Simulation summary

Q: What does PBEsol give for vacancy-compensated Al-doped Pca2₁ ZrO2, Al on 6.25% of cation sites and vacancies on 1.56% of O sites (+2% biaxially strained (111) film, disorder represented by a single Zr30Al2O63 SQS, concerted polarization flip via Pbcm as the oxygens pass between cations from one side of their plane to the other) (remark: not checked against measurements; the polar phase is strongly distorted)?
A: The ΔEsw (switching barrier) is 150.0 meV per formula unit, the ΔE(reversed − initial), same dopant site occupancy is 13.9 meV per formula unit and the half of the polarisation reversal 2P_s along the c-axis is 80.0 μC cm⁻².

Task: estimate the PBE0-D3(BJ) result for gaseous Nb(NtBu)H(NEt2)2.
Answer: r_min(Nb–N), centre to ligand 1.752 angstrom, largest Nb-N separation between central Nb and a ligand N 1.987 angstrom, distance from the central Nb to the ligand H atom 1.801 angstrom, intrinsic atomic orbital charge on the central Nb 1.19 e and QTAIM atomic charge q(Nb) at the central atom 2.26 e